Crystal & System & Theory & Remark & Segregation energy from a substitutional site in bulk Al3Sc (negative if bound) (most stable site) [eV] \\
\hline
Ti substituting for Sc at the Σ5 (210)[001] symmetric tilt grain boundary in L1_2-Al3Sc & solute concentration at the boundary of 1 atom/1.12 nm² & r2SCAN & not checked against measurements & -0.05 \\